At the r2SCAN meta-GGA level, iron on the indium site at the (10-10) inversion domain boundary (IDB*) in hexagonal InN (space group P63mc, No. 186) (defect charge of 0) (remark: not checked against measurements) shows a segregation energy (on the site nearest the fault plane, negative if bound) of -0.057 eV and a segregation energy (on the lowest site near the fault, negative if bound) of -0.081 eV.
At the a collision-limit estimate on ωB97M-V//PBE0-D3(BJ) with Lindemann falloff level, the gas-phase reaction WO2 → WO + O (remark: not checked against measurements; unsure, as CCSD(T) disagrees; spin-contaminated; spin-orbit coupling is treated only roughly; a ground state's spin is unsure) shows a log10 of an upper bound on the rate constant in s⁻¹ (300 °C, in 100 Pa of N2) of -47.5.
According to ωB97M-V//ωB97X-D3(BJ), the encounter complex of TiF4 and (CH3)2NNH2 in the gas-phase protolysis yielding Ti(CH3N(CH3)NH)F3 and HF (in the singlet electronic state) (remark: not checked against measurements) has an enthalpy at 298 K relative to the separated reactants of -87.6 kJ/mol.
At the optB88-vdW//rev-vdW-DF2 level, the reaction TiI4* + Al* → TiI3* + AlI* on Al-terminated γ-TiAl(110) (remark: this method puts whole depositions too far uphill; an adsorbed state has a lower form, perhaps behind a barrier) shows a reaction energy (each species adsorbed separately) of -2.07 eV.
At the DD-r2SCAN level, a substitutional Ga impurity at the P site in InP (μ_tot(q = +4) = 0 μB, μ_tot(q = +3) = 1 μB, q = +3 in a metastable atomic configuration) (remark: it has rearranged away from the named sites; one charge is never the lowest (negative U); such barriers missed their lab check, and real ones can be far lower) shows a classical capture barrier from the configuration-coordinate curves (hole capture at charge +3) of 0.00 eV and a Marcus capture barrier (hole capture at charge +3) of 0.00 eV.
According to r2SCAN-D4//ωB97X-D3(BJ), SnCl4 + AlH(CH3)2 → SnHCl3 + Al(CH3)2Cl (gas-phase ligand exchange) (remark: not checked against measurements) has a reaction enthalpy at 298 K of -105.4 kJ/mol.
At the B3LYP-D4/C-PCM level, the second intermediate in the aqueous cleavage of the Si-N bond of Si(NH2)F2-NHSiH3 (a cluster model of silicon nitride) by F⁻ (3 further explicit waters, etchant at 1 mol/L, associative path; at this point: adduct) shows a Si-N distance (bond to the leaving group) of 1.736 Å, a Si-O distance (new bond) of 1.686 Å and an angle between the new bond and the bond to the leaving group of 121 degrees.
At the transition-state theory on rev-vdW-DF2//r2SCAN+rVV10 level, (diethylamino)trimethylsilane adsorbed on bare Ru(0001) surface (A = 1.01 nm² per cell) (remark: this method missed its lab check on desorption) shows a Arrhenius activation energy of molecular desorption (250 °C) of 0.97 eV, a log10 of the rate constant of molecular desorption in s⁻¹ (150 °C) of 7.5, a log10 of the rate constant of molecular desorption in s⁻¹ (250 °C) of 9.7, a log10 of the rate constant of molecular desorption in s⁻¹ (350 °C) of 11.2 and a log10 of the rate constant of molecular desorption in s⁻¹ (450 °C) of 12.2.
According to detailed balance with unit sticking on RPBE//rev-vdW-DF2, O2 on tetragonal MoSi2(112) with Si termination (remark: the same calculation in rev-vdW-DF2 missed its lab check on binding energies; the surface itself rearranges; some starts fell apart, so it may be short-lived) has a log10 of the desorption rate constant in s⁻¹ (200 °C) of -0.6, a log10 of the desorption rate constant in s⁻¹ (300 °C) of 2.4 and a log10 of the desorption rate constant in s⁻¹ (400 °C) of 4.4.
At the rev-vdW-DF2 level, Al–acac bond scission (Al(acac)Cl2* → AlCl2* + acac*) over Al/Ni-terminated NiAl(110) (acac: acetylacetonate) (remark: this method puts whole depositions too far uphill) shows a reaction energy (each species adsorbed separately) of 0.56 eV.
At the PBE0-D3(BJ)//ωB97X-D3(BJ) level, gaseous NiOI (name: iodooxonickel) (remark: not checked against measurements; lacks the spin-orbit correction) shows an adiabatic ionization energy (the cation is rearranged) of 9.45 eV.
At the HSE06 ΔSCF on r2SCAN+rVV10 geometries level, an O atom (bonded to H and C, and to Ti of the surface) of intact adsorbed MeOH on bare anatase TiO2(101) (coverage 0.86 per nm²) (remark: not checked against measurements) shows a core-level O 1s binding-energy shift (relative to O bonded to H and C in gaseous MeOH) of 0.19 eV.
According to r2SCAN on HSE06 geometries, B on C's site in 3C-SiC (space group F-43m) (3C polytype, charge 0, spin 1/2, about C1 symmetry, nucleus: C with 4 Si at 1.88 to 1.90 Å, 3.14 Å from the atom with the most spin) has a net spin on the atom (in its Voronoi cell) of 0.050 electrons.
According to r2SCAN meta-GGA, a substitutional Co impurity at the B site in hexagonal ZrB2 (space group P6/mmm, No. 191) (Δμi ≤ 0 and vacancy E_f ≥ 0 as the only bounds on the rich limits, no limits from other compounds) (remark: not checked against measurements; may not be converged with the cell's size) has a solution energy (Zr-rich, Co from bulk Co) of 1.38 eV and a solution energy (B-rich, Co from bulk Co) of 2.98 eV.
According to ωB97M(2)//PBE0-D3(BJ), the gas-phase reaction Ta(OEt)5 → Ta(OEt)4 + OEt (remark: not checked against measurements) has a bond dissociation enthalpy at 298 K of 443.0 kJ/mol.
At the ωB97M-V/SMD//B3LYP-D4 level, Ge-H oxidation of GeF3-H by CH3COOOH(aq) (1 M etchant, +3 explicit H2O, multi-step oxidation) (remark: this method missed its lab check; no saddle was found, so a constrained structure stands in for it) shows an electronic energy of the first transition state relative to the separated reactants (Ge-O forms and H transfer) of -15.5 kJ/mol.
According to r2SCAN+rVV10, a restructured amorphous InGaZnO4 surface bearing OH groups following uptake of 6.9 HF per nm² (surface area of 1.16 nm² per cell) (remark: a rebuilt layer, which a real surface needn't reach; from a provisional projection; one patch of a glass that a learned potential made) has a mean H-O ICOHP (added H bonded to 1 O) of -9.17 eV and a mean H-O bond order ICOBI (added H bonded to 1 O) of 0.73.
According to HSE06-D3(BJ)//r2SCAN+rVV10, the reaction O-H* + Ta(NMe2)5 → O-Ta(NMe2)4* + HNMe2 (Ta(NMe2)5 = pentakis(dimethylamido)tantalum) at a full inhibitor layer of bis(dimethylamino)dimethylsilane (bound by SiMe2(NMe2)2 + H* → SiC4H12N* + C2H7N; 2.1 per nm²) on amorphous SiO2 with 4.1 OH/nm² (A = 1.45 nm² per cell) (remark: not checked against measurements; one patch of a glass that a learned potential made; the slab has a lower form) has a reaction energy (from the separated reactants to the adsorbed products) of 0.32 eV and a reaction energy (from the separated reactants to the separated products) of 0.75 eV.
According to CCSD(T)//ωB97X-D3(BJ), the gas-phase dissociative ionization e⁻ + GeH3(SH) → GeH2(SH) + H⁺ + 2 e⁻ (remark: not checked against measurements) has a thermochemical threshold energy at 0 K of 17.08 eV.
At the scalar-relativistic r2SCAN level, an isolated pair of neutral H and Rh atoms (lowest electronic state found, classical scattering by the repulsive part of the potential, by centre-of-mass energy) (remark: not checked against measurements) shows a momentum-transfer cross section (at 100 eV) of 1.03 Å², a momentum-transfer cross section (at 300 eV) of 0.511 Å², a momentum-transfer cross section (at 1000 eV) of 0.182 Å² and a momentum-transfer cross section (at 3000 eV) of 0.0577 Å².
According to HSE06 on r2SCAN geometries, the I3 stacking fault, also called T2, on the (0001) plane in hexagonal Ge (space group P63/mmc, No. 194) (periodic images 53 Å apart) (remark: a shift away from the gap comes only from the repetition) has a calculated band gap narrowing of -0.028 eV, a valence band edge relative to the perfect crystal's of -0.019 eV and a conduction band edge relative to the perfect crystal's of 0.010 eV.
According to rev-vdW-DF2, SiMe3Cl adsorbed on bare cubic TaN(100), distorted (non-dissociative adsorption, θ = 0.65 nm⁻²) (remark: the thin slab distorts; the surface is metastable, as it has a lower form; at best metastable, as a reacted form is lower in r2SCAN+rVV10) has a shortest bond from adsorbate Cl to surface Ta of 2.73 Å.
According to scalar-relativistic LDA, an isolated pair of neutral Rh and Hg atoms (lowest electronic state found, relative to the separate atoms) (remark: not checked against measurements) has an interaction energy (0.9 Å apart) of 449.6 eV, an interaction energy (1 Å apart) of 280.8 eV, an interaction energy (1.1 Å apart) of 180.5 eV, an interaction energy (1.2 Å apart) of 116.9 eV, an interaction energy (1.3 Å apart) of 75.55 eV and an interaction energy (1.4 Å apart) of 48.55 eV.
According to PBE0-D3(BJ)//ωB97X-D3(BJ), gaseous Nb(OMe) (name: methoxoniobium) (remark: the singlet is spin-contaminated, so the true gap may differ much) has an electronic energy of the singlet relative to the quintet of 0.84 eV.
At the B2GP-PLYP-D3(BJ)//ωB97X-D3(BJ) level, the gas-phase dissociative ionization e⁻ + Te(OH)(OMe) → Te(OH)⁺ + OCH3 + 2 e⁻ (remark: not checked against measurements) shows a thermochemical threshold energy at 0 K of 10.90 eV.
According to r2SCAN+rVV10, wurtzite GaN with Mg on 12.5% of the cation sites and compensating vacancies on 4.17% of the N sites (stress-free, one quasi-random Ga42Mg6N46 cell) has a mean Bader charge of Ga of 1.65 e, a mean Bader charge of Mg of 1.67 e and a mean Bader charge of N of -1.72 e.
At the HSE06 on r2SCAN geometries level, an O atom (bonded to 2 In and 1 Ga; 3.49 Å from the defect) at interstitial H (charge -1; as H on metal; nearest metals Ga at 1.7 Å, In at 1.9 Å, Zn at 2.2 Å, Ga at 3.0 Å and In at 3.4 Å) in a-InGaZnO (In:Ga:Zn = 3:1:2) (remark: such values missed their lab check; a learned potential made the glass; the structure isn't a minimum in HSE06; usually not the lowest form at this charge) shows a quadrupole coupling C_Q of ¹⁷O of 5.09 MHz.
According to r2SCAN+rVV10, the etch step H2O2(g) → H2O (near the surface, with no covalent bond to it) + O (on its neighbour Ge and a further Si), with the surface's Ge-Si parted (the first reaction of H2O2 near the Si-Ge back bond of (*Ge)(*Si)(*SiH)SiH; Ge in place of one of the site's Si neighbours) on Si(100) 2×1 with both atoms of every dimer bearing one H (surface area of 1.18 nm² per cell) has a zero-point correction to the activation barrier (from the adsorbed state) of -0.05 eV, a zero-point correction to the transition-state energy (relative to the separated reactants) of -0.02 eV, a zero-point correction to the adsorption energy before reaction of 0.03 eV and a zero-point correction to the reaction energy (from the separated reactants to the product) of 0.04 eV.
At the ωB97X-D3(BJ) level, the transition state of the gas-phase oxidative addition Ir(MeCp) + H2O → IrH(MeCp)(OH) (reaction path with spin multiplicity 3) shows a O-H distance (breaking bond) of 1.34 Å, a O-H Mayer bond order (breaking bond) of 0.38, a Ir-O distance (forming bond) of 2.07 Å, a Ir-O Mayer bond order (forming bond) of 0.58, a Ir-H distance (forming bond) of 1.68 Å and a Ir-H Mayer bond order (forming bond) of 0.61.
At the LAK on r2SCAN geometries level, the 96 O atoms in a-InGaZnO (In:Ga:Zn = 5:1:3) (pristine structure from quench run 2) (remark: such values missed their lab check; a learned potential made the glass) shows a mean size of the quadrupole coupling C_Q of ¹⁷O (over all) of 2.91 MHz, a mean size of the quadrupole coupling C_Q of ¹⁷O (over the 31 bonded to 3 metals) of 4.23 MHz, a mean size of the quadrupole coupling C_Q of ¹⁷O (over the 61 bonded to 4 metals) of 2.32 MHz and a mean size of the quadrupole coupling C_Q of ¹⁷O (over the 4 bonded to 5 metals) of 1.68 MHz.
According to optB88-vdW//rev-vdW-DF2, an overlayer of atomic nitrogen on the Sc/Si-terminated (010) surface of ScSi (lattice parameters c < a < b) (in-plane cell area 1.16 nm²) (remark: not checked against measurements) has a mean formation energy per adsorbate (0.9 per nm², against N2(g)) of -1.01 eV.
According to HSE06 hybrid DFT, Gd-doped wurtzite Al0.67Sc0.33N with Gd on 4.17% of cation sites (fully relaxed, single Al30Sc16Gd2N48 SQS) (remark: the same calculation in r2SCAN+rVV10 missed its lab check) has an optical permittivity perpendicular to c of 4.87 and an optical permittivity along c of 5.06.